Computed values

FeInO3 (space group P63/mmc), -2% biaxial strain in the (0001) plane by DFT (PBEsol) → magnetic moment per atom 0.52 Bohr magnetons per atom
Sc3TaO7 (space group C2221), +1.6% biaxial strain in the (010) plane, other dimensions held by DFT (PBE) → directionally averaged hole effective mass (harmonic mean) 1.574 m_0
Sn2Ag3Ni3 (space group P-4m2), -1% biaxial strain in the (110) plane by DFT-LDA → computed band gap Eg 0.00 eV
Hg2BaCTe (space group P3m1) by vdW-DF-C09 → average DOS within approximately ±0.2 eV of the Fermi level 0.043 states/eV per atom
CoNi3Ge2Si2 (space group P4mm), -1.6% uniaxial strain along [001] by DFT-LDA → average DOS within approximately ±0.2 eV of the Fermi level 0.234 states/eV per atom
NbTi5N6 (space group C2/m), +3% biaxial strain in the (001) plane by DFT (PBE) → average DOS within approximately ±0.4 eV of the Fermi level 0.442 states/eV per atom
ZnCu4 (space group P-6m2), +1.8% shear strain between [0001] and [11-20] by vdW-DF-cx → average DOS within approximately ±0.2 eV of the Fermi level 0.297 states/eV per atom
NbZrPb2O6 (space group P4/mmm), -1% biaxial strain in the (001) plane by DFT (r2SCAN) → V/N 13.7 Å^3/atom
AlB3N4 (space group Pm), +1.8% shear strain between [100] and [010] by DFT (PBEsol) → ΔE vs. the undeformed cell 1.590 meV/atom, shear stress 3.750 GPa
ZrHfBa2O6 (space group P4/mmm), at 1.5 GPa by DFT (PBEsol) → a-axis lattice constant 4.152 angstrom, lattice parameter c 8.306 angstrom, mass per unit volume 7.427 g/cm³, ⟨dNN⟩ 2.243 angstrom
CuZn4MgO6 (space group P3m1) by DFT (r2SCAN) → average DOS within approximately ±0.4 eV of the Fermi level 0.186 states/eV per atom, spin polarization near EF -81.39 %, largest local magnetic moment (spin contribution) 0.623 Bohr magnetons
Al2AgCo (space group P4/mmm), +2% uniaxial strain along [001] by DFT (PBEsol) → average DOS within approximately ±0.2 eV of the Fermi level 0.355 states/eV per atom, ⟨vF⟩ 5.825 10⁵ m/s, spin polarization near EF 7.60 %, largest local magnetic moment (spin contribution) 0.475 Bohr magnetons
PtMn3N (space group R-3m), at 16 GPa by DFT (r2SCAN) → average DOS within approximately ±0.4 eV of the Fermi level 0.784 states/eV per atom, largest local magnetic moment (spin contribution) 2.697 Bohr magnetons
YGaAl4N6 (space group Cm) by PET-OMAD-S+D3(BJ) (machine-learned potential) → frequency of the lowest Γ-point optical mode (negative values denote imaginary frequencies) 106.8 cm-1
ordered Sc0.5In0.5N (space group R-3m) by DFT-LDA (remark: doubtful: it includes the strain energy of another functional's geometry) → enthalpy of formation -1.16 eV per atom
ZrCoNiSi2 (space group I-4m2) by PW91 → magnetic moment per atom 0.10 Bohr magnetons per atom